Computed values

According to r2SCAN molecular dynamics, the recoil ejection of ZnCl from the surface of initially bare amorphous InGaZnO4, then modified (O replaced by 2 Cl: 0.9 per nm²) (kick along the outward normal to the group ZnCl as a whole with ligands that it shared with its neighbours, which has 2 Zn-O, 1 Zn-Cl and 1 Cl-Zn bonds to the surface and whose Zn lies 1.37 Å below the highest atom, 1.16 nm² cell at 0 K, one trajectory after a recoil of 12.04 eV) (remark: a learned potential made the glass) has a magnetic moment within the ZnCl's atomic spheres (at 10.55 fs) of 0.00 μB, a magnetic moment within the ZnCl's atomic spheres (at 22.09 fs) of 0.00 μB, a magnetic moment within the ZnCl's atomic spheres (at 34.09 fs) of 0.00 μB, a magnetic moment within the ZnCl's atomic spheres (at 47.01 fs) of 0.00 μB, a magnetic moment within the ZnCl's atomic spheres (at 61.13 fs) of 0.00 μB and a magnetic moment within the ZnCl's atomic spheres (at 75.32 fs) of 0.00 μB.